Calculated properties

Task: estimate the GGA-PBE result for orthorhombic FeB4.
Answer: density 4.59 g/cm³, energy above competing phases 8 meV/atom, cohesive energy 6.16 eV/atom and states at Fermi level 0.38 per eV per atom

Q: What does r2SCAN+rVV10 give for ordered Hf1.5Ti0.5Te (C2/m)?
A: The density is 10.14 g/cm³, the energy above competing phases is 47 meV/atom, the cohesive energy is 5.54 eV/atom and the states at Fermi level is 0.58 per eV per atom.

Experiment gives Al3Hf2 (Fdd2) a density of 8.036 g/cm³ (X-ray).
Task: estimate the r2SCAN meta-GGA result for Al3Hf2 (Fdd2).
Answer: density 8.10 g/cm³, energy above competing phases 13 meV/atom, cohesive energy 5.18 eV/atom and states at Fermi level 0.45 per eV per atom

In experiments on MnLiO2 (orthorhombic, Pmmn), the density is 4.2 g/cm³.
Q: What does r2SCAN+U+rVV10 give for MnLiO2 (P2_1/c)?
A: The density is 4.30 g/cm³.

Task: estimate the r2SCAN meta-GGA result for Tc2CaSi2 (I4/mmm).
Answer: density 5.58 g/cm³, energy above competing phases 16 meV/atom and states at Fermi level 0.49 per eV per atom

Experiment gives FeTe (P4/nmm) a density of 6.8 g/cm³.
Q: What does r2SCAN+U+rVV10 give for FeTe (Cmme)?
A: The density is 5.74 g/cm³.

Q: What does r2SCAN+rVV10 give for Pt2NaK3As4 (Pc)?
A: The density is 6.20 g/cm³, the energy above competing phases is 36 meV/atom and the cohesive energy is 3.41 eV/atom.

Task: estimate the r2SCAN+rVV10 result for K3Au3Bi2 (Cmce).
Answer: density 6.98 g/cm³, energy above competing phases 47 meV/atom and cohesive energy 2.77 eV/atom

Q: What does r2SCAN+U+rVV10 give for MnBr (C2/m)?
A: The density is 4.38 g/cm³.

Task: estimate the GGA-PBE result for TiLa2BaS5 (I4/mcm).
Answer: density 4.73 g/cm³, cohesive energy 5.38 eV/atom and states at Fermi level 0.34 per eV per atom

Task: estimate the r2SCAN meta-GGA result for OsCsF6 (F-43m).
Answer: density 3.80 g/cm³, energy above competing phases 41 meV/atom and cohesive energy 4.15 eV/atom

Task: estimate the r2SCAN meta-GGA result for SnIrHfLi (F-43m).
Answer: density 12.43 g/cm³, energy above competing phases -90 meV/atom and cohesive energy 5.39 eV/atom